Simulation summary

DFT-r2SCAN run on BaCuCrSe3 (space group Cmcm) finished: E_f = -1.17 eV atom⁻¹
DFT-r2SCAN run on Sr11In3Ga4 (space group Fm-3m) finished: E_f = -0.44 eV atom⁻¹
DFT-r2SCAN run on TiRh2Pt (space group P4/mmm) finished: E_f = -0.82 eV atom⁻¹
r²SCAN+rVV10 run on C16H13BrO (space group P-1) finished: E_f = -0.05 eV atom⁻¹
DFT-r2SCAN run on KCaAl2F9 (space group C2221) finished: E_f = -3.86 eV atom⁻¹
DFT-r2SCAN run on MgTi5 (space group Cm) finished: E_f = 0.10 eV atom⁻¹
DFT-r2SCAN run on calcium indium sulfide (space group Cccm) finished: E_f = -1.21 eV atom⁻¹
r²SCAN+rVV10 run on TlAgHg2Cl6 (space group C2/c) finished: E_f = -0.87 eV atom⁻¹
DFT-r2SCAN run on K3AcPu2O9 (space group P3m1) finished: E_f = -2.67 eV atom⁻¹
r²SCAN+U run on KCeO2 (space group R-3m) finished: E_f = -2.98 eV atom⁻¹
DFT-r2SCAN run on Sr2YF8 (space group P-1) finished: E_f = -3.89 eV atom⁻¹
DFT-r2SCAN run on Nb2VRu3 (space group P4/mmm) finished: E_f = -0.26 eV atom⁻¹
DFT-r2SCAN run on LaMgPd4Ga2 (space group R-3m) finished: E_f = -0.76 eV atom⁻¹
DFT-r2SCAN run on SrMg3Ni (space group Pm-3m) finished: E_f = -0.04 eV atom⁻¹
DFT-r2SCAN run on ScMn6Fe6 (space group Immm) finished: E_f = 0.05 eV atom⁻¹
DFT-r2SCAN run on TlBi2NbO6 (space group R3) finished: E_f = -1.74 eV atom⁻¹
DFT-r2SCAN run on Sr6CdHf(BO3)6 (space group R-3) finished: E_f = -3.00 eV atom⁻¹
DFT-r2SCAN run on KLiMnS2 (space group I-4m2) finished: E_f = -1.39 eV atom⁻¹
r²SCAN+rVV10 run on Ba2In2Bi5 (space group P4/mmm) finished: E_f = -0.51 eV atom⁻¹
r²SCAN+rVV10 run on CsK3H4 (space group I4/mmm) finished: E_f = -0.28 eV atom⁻¹
DFT-r2SCAN run on CaCu2Al9 (space group I41/amd) finished: E_f = -0.15 eV atom⁻¹
DFT-r2SCAN run on YCo2Al2 (space group I4/mmm) finished: E_f = -0.33 eV atom⁻¹
DFT-r2SCAN run on LuAg6O8Cl (space group Fm-3m) finished: E_f = -0.80 eV atom⁻¹
DFT-r2SCAN run on LaNiRhSn2 (space group P4/nmm) finished: E_f = -0.71 eV atom⁻¹
r²SCAN+U+rVV10 run on TlCrI4 (space group C2/c) finished: E_f = -0.53 eV atom⁻¹
DFT-r2SCAN run on AcH(CN2) (space group P21/m) finished: E_f = -0.89 eV atom⁻¹
DFT-r2SCAN run on Y8GaAl2 (space group C2/m) finished: E_f = -0.27 eV atom⁻¹
DFT-r2SCAN run on ScHf3Ir2 (space group Pmc21) finished: E_f = -0.84 eV atom⁻¹
r²SCAN+U run on Eu2Mo2O7 (space group R-3m) finished: E_f = -2.70 eV atom⁻¹
DFT-r2SCAN run on Pt3Al7 (space group Im-3m) finished: E_f = -0.81 eV atom⁻¹
r²SCAN+U run on CsSrPuBr6 (space group P-31c) finished: E_f = -2.15 eV atom⁻¹
DFT-r2SCAN run on Fe3S8 (space group R-3) finished: E_f = -0.35 eV atom⁻¹